Nb2AuC (space group R-3m), neutral Nb vacancy, 28-atom cell by HISS -> average DOS within approximately ±0.4 eV of the Fermi level 0.342 states/eV per atom
Ba2Mg4In3Ga (space group P-4m2, tetragonal), neutral magnesium monovacancy (site 2 of 3), periodic cell with 30 atoms by HISS (remark: doubtful: the average over energy may be far from the value at the Fermi level itself, and can even change the other way) -> average DOS within approximately ±0.4 eV of the Fermi level 0.450 states/eV per atom
Ta5TiC5Si (space group Cm, monoclinic), neutral hydrogen in an interstitial position, periodic cell with 36 atoms by vdW-DF2 -> average DOS within approximately ±0.4 eV of the Fermi level 0.335 states/eV per atom
Mg6ZnIn2 (space group P-62m, hexagonal), (10-10)-oriented surface, film 14.0 angstroms in thickness by DFT-HSE06 (remark: doubtful: it includes the strain energy of another functional's geometry) -> specific surface energy 0.7 J/m2
Hf2TaGe6 (space group C222, orthorhombic), (001)-oriented surface, film 20.7 angstroms in thickness by r²SCAN+SOC (remark: doubtful: it includes the strain energy of another functional's geometry) -> specific surface energy 1.7 J/m2
MnCo2Al (space group P4/mmm, tetragonal) by DFT-r2SCAN -> average DOS within approximately ±0.4 eV of the Fermi level 0.642 states/eV per atom, spin polarization near the Fermi level 24.47 %, largest single-site spin moment (m_max) 3.033 μB
MgLu3Rh3Cu2 (space group Amm2, orthorhombic) by DFT-PBEsol -> volume 18 Å3/atom
antifluorite magnesium methanide by HSE12s -> calculated lowest direct bandgap 2.344 eV